Relaxed structures from a DFT study of these cases:
- an O vacancy with added 2 F near the interface of Si4O5N2 on Si(001)
- an O vacancy near the interface of Si4O5N2 on Si(001)

They can include metastable forms and reference structures, such as a clean host or a free molecule. Learned potentials proposed many of the starting structures, and made any amorphous part.

A periodic cell (F2H6N22O53Si154), relaxed in r2SCAN:
237
Lattice="11.5491 0 0 0 11.5491 0 -0.5436 -0.5228 28.8671" pbc="T T T"
O 10.884 7.329 0.202
O 3.298 11.325 0.327
O 0.385 11.351 0.307
Si 10.29 11.424 0.508
Si 9.28 3.836 0.591
O 5.129 6.016 0.59
Si 4.561 7.532 0.648
Si 4.941 11.249 0.625
Si 2.191 3.539 0.666
Si 5.193 3.264 0.842
Si 9.434 7.462 1.033
Si 2.263 7.584 1.022
Si 1.839 11.347 1.122
Si 9.549 1.786 1.828
O 5.549 8.066 1.832
Si 5.46 5.23 2.034
Si 1.786 5.518 2.02
Si 9.534 9.593 1.975
Si 5.485 1.442 2.148
Si 1.83 1.817 2.244
Si 9.369 5.517 2.238
Si 5.526 9.657 2.281
Si 1.809 9.42 2.38
Si 7.577 1.713 3.275
Si 11.346 1.856 3.418
Si 7.377 5.6 3.417
Si 11.399 5.558 3.426
Si 7.601 9.655 3.396
Si 3.641 5.557 3.504
Si 11.331 9.456 3.514
Si 3.692 1.717 3.635
Si 3.682 9.563 3.736
Si 7.489 3.647 4.734
Si 7.49 7.607 4.701
Si 7.574 -0.07 4.827
Si 11.351 7.497 4.808
Si 11.359 11.446 4.784
Si 3.694 3.683 4.912
Si 11.374 3.703 4.858
Si 3.693 7.51 4.869
Si 3.637 11.441 5.052
Si 9.403 7.531 6.128
Si 9.475 -0.109 6.19
Si 1.742 3.682 6.233
Si 5.638 3.671 6.213
Si 9.41 3.7 6.157
Si 1.731 7.534 6.181
Si 5.634 7.555 6.179
Si 5.65 11.424 6.222
Si 1.663 11.434 6.252
Si 5.646 5.626 7.545
Si 9.418 5.63 7.531
Si 1.706 9.473 7.529
Si 5.614 9.48 7.546
Si 9.445 9.476 7.502
Si 1.723 1.782 7.608
Si 5.622 1.766 7.588
Si 9.455 1.793 7.562
Si 1.744 5.629 7.571
Si 3.679 1.756 8.915
Si 7.537 1.76 8.928
Si 3.697 5.635 8.907
Si 7.534 5.632 8.936
Si 11.353 5.633 8.916
Si 3.647 9.497 8.862
Si 7.539 9.492 8.897
Si 11.356 9.486 8.896
Si 11.364 1.782 8.951
Si 3.664 7.598 10.242
Si -0.173 -0.159 10.301
Si 3.66 -0.166 10.273
Si 7.527 -0.156 10.303
Si -0.173 3.7 10.284
Si 3.689 3.681 10.252
Si 7.526 3.682 10.256
Si -0.172 7.588 10.261
Si 7.537 7.586 10.263
Si 5.571 -0.155 11.642
Si 9.435 3.646 11.6
Si 1.775 3.662 11.622
Si 5.61 3.689 11.612
Si 1.751 7.565 11.64
Si 9.464 7.611 11.614
Si 5.592 7.668 11.589
Si 1.766 -0.166 11.675
Si 9.457 -0.15 11.667
Si 9.478 5.616 12.82
Si 5.562 5.704 12.822
Si 1.766 5.593 12.944
Si 1.749 1.761 13.047
Si 5.57 1.762 12.996
Si 9.446 1.766 13.04
Si 1.81 9.466 13.064
Si 5.627 9.531 13.088
Si 9.449 9.5 13.056
Si 7.527 5.789 14.041
Si -0.214 5.431 14.213
Si 3.721 5.681 14.27
Si -0.183 1.713 14.428
Si 7.484 1.722 14.364
Si 3.684 1.822 14.415
Si -0.151 9.428 14.374
Si 3.73 9.47 14.501
Si 7.561 9.631 14.501
Si 7.323 3.857 15.26
Si -0.118 7.359 15.475
Si 7.552 7.566 15.598
Si 3.629 3.827 15.712
Si -0.179 -0.237 15.794
Si 3.753 -0.091 15.791
Si -0.257 3.625 15.816
Si 3.781 7.478 15.828
Si 7.632 -0.014 16.045
Si 9.063 3.855 16.715
Si 5.633 4.453 16.789
Si 1.715 6.937 16.845
Si 9.522 7.094 16.766
Si 1.763 0.188 16.985
H 1.737 1.686 16.974
Si 1.724 4.399 17.028
Si 5.807 6.803 16.956
Si 5.591 -0.034 17.294
N 9.247 5.434 17.38
Si 9.69 -0.061 17.468
O 8.315 2.764 17.762
O 1.411 8.075 18.007
O 5.373 10.116 18.188
O 6.054 3.956 18.333
N 5.662 1.347 18.414
N 9.83 7.596 18.436
O 9.499 10.192 18.433
O 10.227 1.094 18.533
O 2.039 3.684 18.477
O 6.299 6.963 18.524
Si 6.913 2.599 18.592
Si 9.622 5.978 18.921
Si 1.852 -0.024 19.316
F 10.962 5.243 19.419
Si 9.418 8.919 19.43
Si 1.776 8.457 19.53
O 3.402 8.69 19.52
Si 4.431 9.948 19.528
N 3.568 -0.092 19.592
Si 4.549 1.329 19.779
N 1.045 1.494 19.902
Si 7.139 7.068 19.913
Si 10.87 1.324 20.027
Si 1.929 3.032 19.964
N 7.822 8.663 20.016
N 1.166 10.038 19.994
O 7.415 2.32 20.095
N 8.491 5.923 20.153
O 1.205 7.149 20.343
N 3.484 2.528 20.544
O 7.566 -0.296 20.821
O 1.262 4.265 20.831
O 10.388 9.041 20.771
O 5.422 9.699 20.783
O 10.618 0.012 20.93
O 10.152 2.505 20.878
H 6.149 6.851 20.965
Si 7.024 9.746 21.067
Si 7.056 1.199 21.233
Si 0.851 5.81 21.246
Si -0.082 10.212 21.173
N 5.372 1.171 21.334
Si 9.103 5.676 21.749
H 2.896 0.532 22.071
Si 3.877 1.621 22.059
N 10.847 5.9 22.076
O 8.707 4.186 22.232
Si 9.284 2.682 22.261
F 2.003 6.073 22.333
O 8.001 1.691 22.448
O 8.164 6.724 22.564
O 7.309 9.265 22.603
O 0.579 10.368 22.658
Si 7.248 7.813 23.328
O 5.66 7.409 23.381
O 3.952 2.049 23.634
O 10.199 2.427 23.556
H 1.537 5.253 23.834
Si 10.957 6.144 23.808
O 10.761 7.742 24.104
Si 1.019 10.881 24.166
O 2.522 -0.063 24.372
H 7.081 4.364 24.375
O 3.222 8.07 24.356
N 0.776 5.38 24.487
O 9.627 5.516 24.499
O 0.057 0.537 24.639
Si 4.71 7.501 24.694
Si 3.579 1.058 24.913
Si 10.499 1.667 24.947
N 7.835 7.749 24.938
N 0.879 9.47 25.127
N 7.101 4.95 25.198
O 4.913 0.297 25.434
O 4.594 6.017 25.38
Si 8.371 6.087 25.352
Si 10.902 8.752 25.369
O 9.789 9.915 25.465
O 9.209 0.925 25.596
Si 2.198 8.493 25.567
N 5.374 8.618 25.825
O 10.991 2.784 25.996
Si 7.054 8.837 26.044
N 7.267 10.56 26.027
O 3.017 1.982 26.119
Si 1.325 5.558 26.09
Si 5.72 5.141 26.188
O 1.841 7.083 26.289
Si 8.895 11.027 26.251
O 2.481 4.506 26.512
Si 5.931 -0.07 26.661
O 10.888 7.905 26.745
O 2.961 9.406 26.651
N 5.092 3.668 26.817
Si 3.398 3.285 27.043
N 8.852 6.165 26.979
N -0.02 5.253 27.11
Si 4.449 9.109 27.173
O 6.501 1.302 27.316
Si -0.412 3.597 27.378
O 6.273 6.045 27.432
Si 10.437 6.521 27.473
O 7.439 8.393 27.567
O 9.21 11.033 27.847
Si 6.074 2.75 27.945
N 5.098 10.545 27.885
Si 7.601 6.808 27.973
O 0.712 2.807 28.218
O 4.359 7.896 28.222
O 9.866 3.547 28.337
O 7.411 3.462 28.508
H 1.184 7.319 28.545
N 3.187 2.948 28.75

A periodic cell (F2H6N22O53Si154), relaxed in r2SCAN:
237
Lattice="11.5491 0 0 0 11.5491 0 -0.5436 -0.5228 28.8671" pbc="T T T"
O 10.915 7.278 0.132
O 3.307 11.325 0.326
O 0.401 11.352 0.307
Si 9.298 3.838 0.549
Si 10.307 11.407 0.511
O 5.17 6.029 0.593
Si 4.95 11.256 0.627
Si 2.205 3.571 0.668
Si 4.583 7.536 0.657
Si 5.19 3.292 0.811
Si 9.477 7.436 0.983
Si 2.281 7.588 1.006
Si 1.852 11.354 1.125
Si 9.564 1.788 1.804
O 5.55 8.071 1.855
Si 5.481 5.234 2.036
Si 1.802 5.533 2.03
Si 9.56 9.564 1.958
Si 5.485 1.467 2.127
Si 1.847 1.831 2.237
Si 9.388 5.508 2.215
Si 5.538 9.666 2.291
Si 1.824 9.421 2.376
Si 7.585 1.721 3.258
Si 11.356 1.859 3.407
Si 7.401 5.599 3.412
Si 11.406 5.556 3.426
Si 7.623 9.647 3.389
Si 3.66 5.562 3.509
Si 11.344 9.447 3.513
Si 3.704 1.724 3.634
Si 3.692 9.567 3.742
Si 7.499 3.646 4.735
Si 7.502 7.604 4.703
Si 7.585 -0.068 4.814
Si 11.356 7.493 4.813
Si 11.363 11.445 4.779
Si 3.702 3.686 4.918
Si 11.379 3.7 4.859
Si 3.703 7.513 4.877
Si 3.644 11.448 5.056
Si 9.408 7.528 6.138
Si 9.478 -0.108 6.191
Si 1.746 3.68 6.237
Si 5.647 3.67 6.22
Si 9.416 3.697 6.165
Si 1.736 7.527 6.186
Si 5.644 7.552 6.187
Si 5.661 11.424 6.224
Si 1.666 11.434 6.254
Si 9.418 5.626 7.544
Si 1.704 9.47 7.531
Si 9.443 9.476 7.51
Si 1.721 1.78 7.616
Si 5.627 1.764 7.601
Si 9.454 1.79 7.573
Si 1.744 5.624 7.581
Si 5.649 5.623 7.557
Si 5.619 9.478 7.553
Si 3.676 1.75 8.927
Si 3.697 5.627 8.92
Si 11.352 5.629 8.93
Si 3.643 9.488 8.865
Si 7.538 9.486 8.913
Si 11.355 9.482 8.904
Si 7.539 1.758 8.952
Si 11.362 1.779 8.964
Si 7.534 5.628 8.956
Si -0.178 -0.165 10.314
Si 3.646 -0.179 10.28
Si 7.523 -0.165 10.325
Si -0.179 3.695 10.302
Si 3.684 3.675 10.271
Si 7.523 3.682 10.288
Si -0.178 7.586 10.277
Si 3.656 7.593 10.254
Si 7.53 7.581 10.287
Si 1.766 3.659 11.643
Si 5.599 3.679 11.642
Si 9.438 3.651 11.635
Si 9.461 7.608 11.638
Si 5.576 7.655 11.611
Si 1.755 -0.177 11.694
Si 5.551 -0.176 11.651
Si 9.456 -0.162 11.69
Si 1.744 7.559 11.658
Si 9.48 5.624 12.864
Si 5.537 5.696 12.858
Si 5.549 1.732 13.009
Si 1.749 5.59 12.97
Si 1.743 1.753 13.064
Si 9.44 1.756 13.059
Si 1.789 9.456 13.092
Si 5.606 9.518 13.11
Si 9.446 9.491 13.092
Si 7.513 5.783 14.062
Si -0.212 5.46 14.276
Si 3.687 5.669 14.313
Si -0.187 1.71 14.446
Si 7.466 1.677 14.367
Si 3.67 1.81 14.445
Si -0.16 9.408 14.431
Si 3.705 9.463 14.53
Si 7.541 9.618 14.518
Si 7.274 3.818 15.225
Si -0.12 7.364 15.604
Si 7.534 7.563 15.621
Si -0.179 -0.232 15.819
Si 3.733 -0.1 15.828
Si -0.268 3.618 15.836
Si 3.61 3.807 15.762
Si 3.725 7.476 15.865
Si 7.629 -0.044 16.076
Si 9.017 3.78 16.663
Si 5.631 4.463 16.796
Si 9.473 7.035 16.82
Si 1.748 0.175 17.044
Si 5.757 6.827 16.955
Si 1.712 6.886 16.986
H 1.732 1.673 17.055
Si 1.7 4.372 17.082
Si 5.585 -0.023 17.316
N 9.081 5.375 17.299
Si 9.701 -0.141 17.503
O 8.279 2.691 17.72
O 5.394 10.14 18.229
O 6.075 3.974 18.335
O 1.486 7.84 18.314
N 5.642 1.369 18.432
O 9.626 10.034 18.386
O 6.165 7.065 18.534
N 9.704 7.393 18.524
O 10.183 1.013 18.597
Si 6.906 2.6 18.598
O 1.943 3.698 18.569
Si 9.307 5.742 18.919
F 0.188 5.851 19.327
Si 1.852 -0.051 19.382
Si 9.434 8.805 19.44
F 9.997 4.391 19.479
N 3.571 -0.077 19.62
O 3.514 8.692 19.631
Si 4.479 9.991 19.584
Si 4.532 1.356 19.794
Si 1.916 8.395 19.766
Si 6.993 7.182 19.926
N 1.017 1.472 19.98
N 7.817 8.715 20.022
Si 10.842 1.244 20.085
O 7.413 2.36 20.108
Si 1.887 3.035 20.051
N 1.242 9.986 20.085
N 8.184 5.923 20.161
N 3.456 2.537 20.585
O 7.614 -0.227 20.826
O 10.446 8.92 20.757
O 5.471 9.809 20.845
O 10.607 -0.111 20.924
Si 0.59 5.809 20.872
O 1.528 7.194 20.872
O 10.133 2.367 21
O 1.307 4.313 20.999
H 5.987 7.1 20.983
Si 7.077 9.819 21.088
Si 7.047 1.243 21.247
Si -0.065 10.12 21.192
N 5.368 1.203 21.339
Si 8.95 5.671 21.683
N 10.732 5.931 21.916
H 2.917 0.515 22.095
Si 3.876 1.623 22.081
O 8.655 4.18 22.213
Si 9.232 2.679 22.314
O 7.93 1.72 22.512
O 8.111 6.744 22.561
O 7.371 9.328 22.619
O 0.572 10.315 22.68
Si 7.245 7.869 23.32
O 5.654 7.493 23.363
O 10.13 2.493 23.63
Si 10.938 6.2 23.641
O 3.941 2.055 23.654
H 1.103 4.63 23.735
O 10.81 7.78 24.02
N 0.833 5.468 24.237
Si 1.014 10.881 24.158
H 7.061 4.402 24.298
O 3.233 8.125 24.33
O 2.515 -0.067 24.376
O 9.639 5.573 24.405
O 0.04 0.549 24.569
Si 4.712 7.543 24.679
Si 3.583 1.04 24.919
N 7.84 7.772 24.923
Si 10.496 1.664 24.959
N 7.104 4.966 25.135
N 0.877 9.494 25.144
O 4.602 6.048 25.344
Si 8.38 6.1 25.288
Si 10.903 8.76 25.322
O 4.919 0.27 25.415
O 9.788 9.921 25.426
Si 2.194 8.504 25.54
O 9.227 0.927 25.641
N 5.379 8.633 25.83
Si 1.326 5.538 25.905
O -0.478 2.753 25.99
Si 7.06 8.842 26.045
N 7.275 10.562 26.032
O 3.033 1.941 26.145
Si 5.728 5.157 26.138
O 1.794 7.061 26.162
O 2.456 4.455 26.334
Si 8.905 11.014 26.255
Si 5.932 -0.072 26.654
O 10.873 7.895 26.681
O 2.95 9.354 26.676
N 5.089 3.688 26.773
N 8.864 6.146 26.916
Si 3.393 3.299 26.995
N 0 5.244 26.975
Si 4.454 9.105 27.182
O 6.485 1.313 27.294
Si -0.387 3.61 27.348
O 6.29 6.039 27.392
Si 10.454 6.497 27.395
O 7.46 8.379 27.556
O 9.229 10.987 27.846
Si 6.069 2.769 27.914
Si 7.627 6.786 27.93
N 5.096 10.549 27.882
O 0.708 2.841 28.238
O 4.399 7.894 28.233
O 9.867 3.588 28.279
O 7.418 3.461 28.478
H 1.217 7.298 28.515
N 3.185 3.015 28.717

A periodic cell (F2H6N22O53Si154), relaxed in r2SCAN:
237
Lattice="11.5491 0 0 0 11.5491 0 -0.5436 -0.5228 28.8671" pbc="T T T"
O 10.915 7.278 0.132
O 3.308 11.325 0.326
O 0.401 11.352 0.307
Si 9.298 3.838 0.549
Si 10.307 11.407 0.511
O 5.17 6.029 0.593
Si 4.95 11.256 0.627
Si 2.205 3.571 0.668
Si 4.583 7.536 0.657
Si 5.191 3.293 0.811
Si 9.477 7.435 0.983
Si 2.28 7.588 1.006
Si 1.852 11.355 1.125
Si 9.564 1.788 1.804
O 5.55 8.072 1.855
Si 5.481 5.234 2.037
Si 1.802 5.533 2.03
Si 9.559 9.564 1.958
Si 5.485 1.467 2.127
Si 1.847 1.831 2.237
Si 9.388 5.508 2.215
Si 5.538 9.666 2.291
Si 1.824 9.421 2.376
Si 7.585 1.721 3.258
Si 11.356 1.859 3.407
Si 7.401 5.599 3.413
Si 11.406 5.556 3.426
Si 7.623 9.647 3.389
Si 3.659 5.562 3.509
Si 11.344 9.447 3.513
Si 3.704 1.724 3.635
Si 3.691 9.567 3.743
Si 7.499 3.646 4.735
Si 7.501 7.604 4.704
Si 7.584 -0.068 4.815
Si 11.356 7.493 4.813
Si 11.363 11.445 4.779
Si 3.702 3.686 4.918
Si 11.379 3.7 4.859
Si 3.702 7.513 4.877
Si 3.643 11.448 5.056
Si 9.408 7.528 6.138
Si 9.477 -0.108 6.191
Si 1.745 3.68 6.237
Si 5.646 3.669 6.22
Si 9.415 3.697 6.165
Si 1.736 7.527 6.186
Si 5.644 7.552 6.187
Si 5.661 11.424 6.224
Si 1.665 11.434 6.254
Si 9.417 5.626 7.544
Si 1.704 9.47 7.531
Si 9.442 9.476 7.51
Si 1.721 1.78 7.616
Si 5.626 1.764 7.601
Si 9.453 1.79 7.573
Si 1.743 5.624 7.581
Si 5.649 5.623 7.557
Si 5.618 9.478 7.553
Si 3.675 1.75 8.927
Si 3.696 5.627 8.92
Si 11.352 5.629 8.93
Si 3.642 9.488 8.865
Si 7.538 9.486 8.913
Si 11.355 9.482 8.904
Si 7.538 1.758 8.952
Si 11.361 1.778 8.964
Si 7.533 5.628 8.956
Si -0.179 -0.165 10.314
Si 3.646 -0.179 10.28
Si 7.522 -0.165 10.325
Si -0.18 3.695 10.302
Si 3.684 3.675 10.271
Si 7.523 3.682 10.288
Si -0.178 7.586 10.277
Si 3.655 7.593 10.254
Si 7.53 7.581 10.287
Si 1.765 3.659 11.643
Si 5.599 3.679 11.642
Si 9.437 3.651 11.635
Si 9.46 7.609 11.638
Si 5.576 7.655 11.611
Si 1.754 -0.177 11.694
Si 5.551 -0.176 11.651
Si 9.456 -0.162 11.69
Si 1.744 7.559 11.658
Si 9.48 5.624 12.864
Si 5.537 5.696 12.858
Si 5.549 1.733 13.009
Si 1.749 5.589 12.97
Si 1.742 1.753 13.064
Si 9.439 1.756 13.059
Si 1.789 9.456 13.092
Si 5.606 9.518 13.11
Si 9.446 9.491 13.092
Si 7.513 5.783 14.062
Si -0.212 5.46 14.276
Si 3.687 5.669 14.313
Si -0.187 1.71 14.446
Si 7.465 1.677 14.367
Si 3.669 1.811 14.445
Si -0.16 9.408 14.431
Si 3.705 9.464 14.53
Si 7.541 9.618 14.518
Si 7.274 3.818 15.226
Si -0.12 7.364 15.604
Si 7.534 7.563 15.62
Si -0.179 -0.232 15.819
Si 3.733 -0.1 15.829
Si -0.269 3.618 15.836
Si 3.61 3.808 15.762
Si 3.725 7.476 15.864
Si 7.629 -0.043 16.077
Si 9.017 3.781 16.663
Si 5.631 4.464 16.796
Si 9.473 7.036 16.82
Si 1.748 0.175 17.044
Si 5.757 6.828 16.955
Si 1.712 6.886 16.986
H 1.731 1.674 17.055
Si 1.7 4.373 17.082
Si 5.585 -0.022 17.316
N 9.082 5.376 17.299
Si 9.7 -0.14 17.503
O 8.279 2.691 17.72
O 5.395 10.14 18.229
O 6.075 3.974 18.335
O 1.486 7.84 18.315
N 5.643 1.369 18.432
O 9.626 10.034 18.386
O 6.166 7.065 18.534
N 9.704 7.393 18.524
O 10.183 1.013 18.597
Si 6.906 2.6 18.598
O 1.943 3.698 18.569
Si 9.307 5.742 18.919
F 0.187 5.851 19.328
Si 1.852 -0.051 19.382
Si 9.434 8.805 19.44
F 9.997 4.391 19.479
N 3.571 -0.077 19.62
O 3.514 8.692 19.63
Si 4.479 9.991 19.584
Si 4.532 1.356 19.794
Si 1.917 8.396 19.766
Si 6.994 7.183 19.926
N 1.018 1.472 19.98
N 7.818 8.715 20.022
Si 10.842 1.244 20.085
O 7.413 2.361 20.108
Si 1.887 3.035 20.051
N 1.243 9.986 20.085
N 8.185 5.924 20.161
N 3.456 2.538 20.585
O 7.614 -0.227 20.826
O 10.446 8.92 20.757
O 5.471 9.809 20.844
O 10.607 -0.111 20.924
Si 0.591 5.809 20.872
O 1.528 7.194 20.872
O 10.133 2.367 21
O 1.307 4.313 20.999
H 5.988 7.1 20.983
Si 7.077 9.819 21.088
Si 7.047 1.243 21.247
Si -0.065 10.12 21.192
N 5.368 1.203 21.339
Si 8.95 5.671 21.683
N 10.732 5.932 21.917
H 2.917 0.515 22.095
Si 3.876 1.623 22.081
O 8.655 4.18 22.213
Si 9.232 2.68 22.314
O 7.93 1.72 22.512
O 8.112 6.744 22.561
O 7.371 9.328 22.619
O 0.572 10.316 22.68
Si 7.246 7.869 23.32
O 5.654 7.493 23.363
O 10.13 2.494 23.631
Si 10.939 6.2 23.642
O 3.941 2.055 23.654
H 1.105 4.631 23.733
O 10.81 7.78 24.02
N 0.833 5.468 24.237
Si 1.014 10.881 24.158
H 7.061 4.402 24.298
O 3.233 8.124 24.33
O 2.515 -0.066 24.376
O 9.64 5.573 24.405
O 0.039 0.549 24.569
Si 4.712 7.543 24.679
Si 3.583 1.04 24.919
N 7.84 7.772 24.923
Si 10.496 1.664 24.959
N 7.104 4.966 25.135
N 0.877 9.494 25.144
O 4.603 6.048 25.344
Si 8.381 6.1 25.288
Si 10.903 8.76 25.322
O 4.919 0.27 25.415
O 9.788 9.921 25.427
Si 2.195 8.504 25.539
O 9.227 0.927 25.642
N 5.379 8.633 25.83
Si 1.326 5.538 25.905
O -0.479 2.753 25.991
Si 7.06 8.842 26.045
N 7.276 10.562 26.032
O 3.034 1.941 26.145
Si 5.729 5.156 26.138
O 1.794 7.061 26.162
O 2.457 4.455 26.334
Si 8.906 11.013 26.255
Si 5.932 -0.073 26.654
O 10.873 7.895 26.681
O 2.951 9.354 26.676
N 5.089 3.687 26.773
N 8.864 6.146 26.916
Si 3.394 3.299 26.995
N 0 5.244 26.975
Si 4.454 9.105 27.182
O 6.484 1.312 27.293
Si -0.386 3.61 27.348
O 6.29 6.039 27.392
Si 10.454 6.497 27.395
O 7.461 8.379 27.556
O 9.229 10.987 27.846
Si 6.07 2.769 27.913
Si 7.628 6.786 27.93
N 5.096 10.549 27.882
O 0.709 2.841 28.237
O 4.4 7.894 28.233
O 9.869 3.589 28.281
O 7.419 3.46 28.476
H 1.217 7.299 28.515
N 3.185 3.016 28.718

A periodic cell (F2H6N22O53Si154), relaxed in r2SCAN:
237
Lattice="11.5491 0 0 0 11.5491 0 -0.5436 -0.5228 28.8671" pbc="T T T"
O 10.879 7.326 0.201
O 0.38 11.347 0.306
O 3.292 11.321 0.327
Si 10.285 11.421 0.508
Si 9.275 3.832 0.589
O 5.123 6.013 0.589
Si 4.556 7.529 0.647
Si 4.936 11.245 0.625
Si 2.184 3.536 0.667
Si 5.186 3.26 0.842
Si 9.429 7.459 1.033
Si 2.258 7.58 1.022
Si 1.833 11.344 1.122
Si 9.544 1.782 1.827
O 5.544 8.062 1.832
Si 5.454 5.226 2.033
Si 1.782 5.514 2.02
Si 9.53 9.589 1.975
Si 5.479 1.438 2.148
Si 1.825 1.813 2.244
Si 9.365 5.513 2.236
Si 5.521 9.653 2.281
Si 1.804 9.416 2.38
Si 7.572 1.709 3.275
Si 11.341 1.852 3.418
Si 7.372 5.596 3.415
Si 11.394 5.554 3.426
Si 7.596 9.651 3.396
Si 3.636 5.553 3.504
Si 11.325 9.452 3.514
Si 3.687 1.713 3.636
Si 3.677 9.559 3.735
Si 7.484 3.643 4.734
Si 7.486 7.603 4.7
Si 7.569 -0.073 4.827
Si 11.346 7.494 4.808
Si 11.354 11.442 4.784
Si 3.689 3.68 4.912
Si 11.369 3.7 4.858
Si 3.688 7.507 4.868
Si 3.632 11.437 5.052
Si 9.398 7.527 6.128
Si 9.47 -0.113 6.19
Si 1.737 3.678 6.232
Si 5.633 3.667 6.212
Si 9.405 3.696 6.157
Si 1.726 7.529 6.18
Si 5.63 7.551 6.178
Si 5.645 11.42 6.222
Si 1.658 11.43 6.252
Si 5.641 5.622 7.544
Si 9.413 5.626 7.531
Si 1.701 9.469 7.529
Si 5.61 9.475 7.546
Si 9.439 9.472 7.501
Si 1.718 1.778 7.607
Si 5.617 1.762 7.587
Si 9.45 1.789 7.561
Si 1.739 5.625 7.57
Si 3.674 1.752 8.914
Si 7.532 1.755 8.927
Si 3.692 5.631 8.906
Si 7.528 5.628 8.936
Si 11.348 5.629 8.915
Si 3.642 9.493 8.861
Si 7.534 9.487 8.896
Si 11.351 9.481 8.895
Si 11.359 1.778 8.95
Si 3.658 7.594 10.242
Si -0.178 -0.164 10.3
Si 3.655 -0.171 10.272
Si 7.522 -0.161 10.302
Si -0.178 3.695 10.283
Si 3.684 3.677 10.251
Si 7.521 3.677 10.255
Si -0.177 7.584 10.261
Si 7.532 7.582 10.262
Si 5.565 -0.16 11.641
Si 9.43 3.642 11.6
Si 1.77 3.658 11.621
Si 5.605 3.685 11.611
Si 1.746 7.56 11.639
Si 9.459 7.607 11.613
Si 5.587 7.664 11.588
Si 1.761 -0.171 11.675
Si 9.451 -0.154 11.666
Si 9.473 5.612 12.82
Si 5.557 5.7 12.821
Si 1.761 5.588 12.943
Si 1.744 1.757 13.047
Si 5.565 1.757 12.995
Si 9.441 1.761 13.039
Si 1.805 9.462 13.064
Si 5.622 9.526 13.088
Si 9.444 9.496 13.056
Si 7.522 5.784 14.04
Si -0.219 5.427 14.212
Si 3.716 5.677 14.269
Si -0.189 1.709 14.428
Si 7.479 1.718 14.363
Si 3.678 1.817 14.414
Si -0.157 9.424 14.374
Si 3.724 9.465 14.501
Si 7.556 9.627 14.501
Si 7.317 3.853 15.259
Si -0.124 7.355 15.474
Si 7.547 7.562 15.597
Si 3.623 3.823 15.711
Si -0.184 -0.24 15.793
Si 3.747 -0.096 15.79
Si -0.262 3.621 15.815
Si 3.776 7.473 15.827
Si 7.626 -0.018 16.044
Si 9.057 3.85 16.714
Si 5.628 4.448 16.788
Si 1.71 6.932 16.844
Si 9.517 7.09 16.765
Si 1.757 0.184 16.984
H 1.733 1.682 16.974
Si 1.718 4.394 17.027
Si 5.801 6.799 16.956
Si 5.585 -0.039 17.293
N 9.241 5.429 17.378
Si 9.684 -0.065 17.467
O 8.309 2.76 17.762
O 1.406 8.07 18.006
O 5.368 10.111 18.187
O 6.048 3.951 18.332
N 5.657 1.343 18.414
N 9.824 7.591 18.435
O 9.494 10.188 18.432
O 10.221 1.09 18.533
O 2.034 3.679 18.476
O 6.293 6.958 18.524
Si 6.907 2.595 18.591
Si 9.615 5.974 18.92
Si 1.846 -0.029 19.315
F 10.956 5.239 19.418
Si 9.412 8.915 19.429
Si 1.77 8.453 19.529
O 3.396 8.686 19.519
Si 4.426 9.944 19.527
N 3.562 -0.097 19.591
Si 4.544 1.324 19.778
N 1.039 1.49 19.902
Si 7.134 7.064 19.912
Si 10.864 1.319 20.026
Si 1.923 3.027 19.963
N 7.816 8.659 20.015
N 1.161 10.034 19.993
O 7.41 2.317 20.094
N 8.485 5.92 20.152
O 1.2 7.145 20.343
N 3.478 2.524 20.544
O 7.56 -0.3 20.82
O 1.256 4.261 20.829
O 10.382 9.037 20.77
O 5.417 9.695 20.782
O 10.613 0.007 20.93
O 10.146 2.5 20.877
H 6.142 6.848 20.965
Si 7.019 9.742 21.067
Si 7.05 1.195 21.233
Si 0.846 5.806 21.245
Si -0.087 10.207 21.172
N 5.367 1.167 21.333
Si 9.097 5.672 21.749
H 2.891 0.528 22.07
Si 3.871 1.617 22.059
N 10.842 5.896 22.076
O 8.701 4.182 22.231
Si 9.278 2.679 22.26
F 1.998 6.068 22.332
O 7.995 1.686 22.448
O 8.158 6.719 22.564
O 7.303 9.261 22.602
O 0.574 10.362 22.657
Si 7.242 7.809 23.327
O 5.654 7.406 23.38
O 3.946 2.045 23.633
O 10.192 2.425 23.557
H 1.532 5.253 23.834
Si 10.951 6.141 23.807
O 10.754 7.74 24.102
Si 1.013 10.877 24.165
O 2.516 -0.067 24.372
H 7.074 4.361 24.375
O 3.216 8.066 24.356
N 0.77 5.378 24.486
O 9.621 5.512 24.499
O 0.05 0.532 24.636
Si 4.704 7.498 24.694
Si 3.573 1.054 24.912
Si 10.494 1.664 24.946
N 7.829 7.746 24.938
N 0.873 9.466 25.127
N 7.095 4.947 25.198
O 4.907 0.294 25.434
O 4.588 6.014 25.381
Si 8.364 6.083 25.352
Si 10.896 8.749 25.368
O 9.783 9.912 25.465
O 9.205 0.922 25.596
Si 2.192 8.489 25.567
N 5.368 8.615 25.824
O 10.991 2.779 25.995
Si 7.048 8.834 26.044
N 7.262 10.557 26.027
O 3.011 1.978 26.118
Si 1.319 5.554 26.09
Si 5.714 5.138 26.188
O 1.835 7.079 26.289
Si 8.889 11.024 26.251
O 2.474 4.502 26.512
Si 5.925 -0.073 26.66
O 10.882 7.902 26.744
O 2.955 9.402 26.651
N 5.086 3.665 26.817
Si 3.392 3.281 27.043
N 8.846 6.162 26.979
N -0.027 5.249 27.109
Si 4.444 9.106 27.173
O 6.496 1.299 27.315
Si -0.418 3.593 27.376
O 6.267 6.042 27.432
Si 10.43 6.518 27.472
O 7.433 8.39 27.567
O 9.204 11.029 27.847
Si 6.067 2.746 27.946
N 5.092 10.542 27.885
Si 7.595 6.805 27.972
O 0.704 2.804 28.221
O 4.354 7.893 28.222
O 9.856 3.54 28.329
O 7.403 3.461 28.511
H 1.179 7.315 28.544
N 3.18 2.944 28.75
